Calculated properties

tungsten digermanide (100) in I4/mmm, film 11.6 angstroms in thickness by r²SCAN -> electronic density of states near the Fermi level (within about 0.2 eV) 0.483 states/eV per atom
B1 Co1 Ni1 in Ima2 by r²SCAN -> electronic density of states near the Fermi level (within about 0.2 eV) 0.738 states/eV per atom, spin polarisation in the vicinity of the Fermi level -51.24 %, maximum atom-resolved spin moment 1.269 μ_B
Ge1 Ni1 Pt1 Si1 in Pmn21 by r²SCAN -> electronic density of states near the Fermi level (within about 0.2 eV) 0.248 states/eV per atom
Ge4 Mo2 Si2 W1 (001) in C2/m, film 18.7 angstroms in thickness by PBE -> electronic density of states near the Fermi level (within about 0.2 eV) 0.359 states/eV per atom
tetragonal Zr2Fe by PBEsol -> electronic density of states near the Fermi level (within about 0.2 eV) 0.982 states/eV per atom
RuPd2NiGe2 in P4/nmm, (100) surface, 5.5 Å film by PBEsol -> electronic density of states near the Fermi level (within about 0.2 eV) 0.601 states/eV per atom
L10 PdAu in P4/mmm, (110) surface, 6.0 Å film by PBEsol -> electronic density of states near the Fermi level (within about 0.2 eV) 1.102 states/eV per atom
thorium diantimonide (100) in P4/nmm, film 10.9 angstroms in thickness by PBEsol -> electronic density of states near the Fermi level (within about 0.2 eV) 0.538 states/eV per atom
TiAl2, (001) film, about 12 Å thick, with Si for the outermost Al by PW91 -> electronic density of states near the Fermi level (within about 0.2 eV) 0.524 states/eV per atom
GaAl2, (001) film, about 9 Å thick ({111} on the underlying cubic axes) by PW91 -> electronic density of states near the Fermi level (within about 0.2 eV) 0.441 states/eV per atom
MoP in P63/mmc, (11-20) surface, 8.0 Å film by PBEsol -> electronic density of states near the Fermi level (within about 0.2 eV) 0.783 states/eV per atom
C2 Hf3 N2 Ti1 (110) in P4mm, film 9.1 angstroms in thickness by PBE -> electronic density of states near the Fermi level (within about 0.2 eV) 0.202 states/eV per atom
C1 N1 Ti4 (100) in I-4m2, film 6.2 angstroms in thickness by PBEsol -> electronic density of states near the Fermi level (within about 0.2 eV) 0.738 states/eV per atom
Co1 Ge1 Ni1 Si1 (001) in P21/m, film 11.7 angstroms in thickness by PBEsol -> electronic density of states near the Fermi level (within about 0.2 eV) 0.486 states/eV per atom
Pd4 Se1 (001) in P-421c, film 8.5 angstroms in thickness by PBEsol -> electronic density of states near the Fermi level (within about 0.2 eV) 0.750 states/eV per atom
Fe1 Ru3 (0001) in P63/mmc, film 8.3 angstroms in thickness by LDA (remark: doubtful) -> electronic density of states near the Fermi level (within about 0.2 eV) 1.327 states/eV per atom